Computed values

compound & system & method & remark & electrostatic potential offset Δφ of the upper layer relative to the lower (averaged over atomic positions) [mV] \\
\hline
CdI$_{2}$-structured ZnI$_{2}$ homobilayer in antiparallel AbC AcB stacking & stacking listed bottom to top, anions in uppercase & HSE06 on r2SCAN+rVV10 geometries & not checked against measurements & 5.0 \\
parallel-aligned GaSe homobilayer with AbbA-BccB stacking order & out-of-plane pressure of 1 GPa, stacking labeled bottom to top, anions in uppercase & HSE06 on r2SCAN+rVV10 geometries & not checked against measurements & -23.5 \\